Crystal; Theory; Remark; Result
the gas-phase oxidative addition Pt(CH3)2(CO)2 + H2 → PtH2(CH3)2(CO)2; r2SCAN-D4//ωB97X-D3(BJ); the same calculation in ωB97M-V missed its lab check on activation energies; activation enthalpy at 298 K relative to the separated reactants on the singlet surface 105.4 kJ/mol
gas-phase reaction BH2N(C(CH3)(NCH(CH3)2))(CH(CH3)2) → CH3CH(CH3)NC(CH3)NC(CH3)CH3 + BH3; ωB97M-V//PBE0-D3(BJ); "this method missed its lab check on main-group barriers; the saddle lies below the separated products"; ΔH‡(298 K), single step 124.5 kJ/mol
the gas-phase oxidative addition Rh(CH2CHCH2)(CO) + NH3 → RhH(CH2CHCH2)(NH2)(CO); PW6B95-D3(BJ)//ωB97X-D3(BJ); the same calculation in ωB97M-V missed its lab check on activation energies; activation enthalpy at 298 K relative to the separated reactants on the singlet surface 36.3 kJ/mol
gas-phase reaction CoCp(CO)2 + NH3 → Co(NH2)(CO)2 + CpH; CCSD(T)//ωB97M-V; "not checked against measurements; the saddle lies below the separated products; a large T1 diagnostic; the products need a change of spin; the barrier from the reactants' complex may be much higher"; enthalpy of activation at 298 K (one step, relative to separated reactants) 196.8 kJ/mol